Compound  System  Theory  Remark  Change in adsorption energy from the clean surface (positive if weaker) [eV]
SiH3SiH2 on Si-precovered Ru(0001) (11.8 Si/nm²)  surface cell area 1.02 nm²  rev-vdW-DF2  this method missed its lab check on clean surfaces; the surface itself rearranges; the layer rearranges into a lower form than its reference; an adsorbate has partly split; an adsorbed state may be short-lived  3.48
NH2NH adsorbed on the Mo(110) surface with 1.7 preadsorbed Cp ligands per nm²  surface cell area 1.75 nm²  r2SCAN+rVV10//rev-vdW-DF2  the same calculation in rev-vdW-DF2 missed its lab check on clean surfaces; the clean surface's cell may differ in width  0.24